Calculated properties

crystal  symmetry  case  theory  result
La3Sb2Sn (100) surface  Immm, No. 71  9.0 Å film  r2SCAN+SOC  D(E) averaged from about 0.2 eV below to about 0.2 eV above E_F 0.417 states/eV per atom
Sc4ZnZr  P4/mmm, No. 123  -  HSE06 hybrid DFT  D(E) averaged from about 0.2 eV below to about 0.2 eV above E_F 0.761 states/eV per atom
BaIn5Ir2  Immm, No. 71  -  r2SCAN meta-GGA  D(E) averaged from about 0.2 eV below to about 0.2 eV above E_F 0.478 states/eV per atom
CrB2  R-3m  (11-20) surface, 5.8 Å film  DFT (PBEsol)  D(E) averaged from about 0.2 eV below to about 0.2 eV above E_F 0.500 states/eV per atom; DOS spin polarization near E_F 26.37 %; largest local magnetic moment (spin contribution) 0.776 μ_B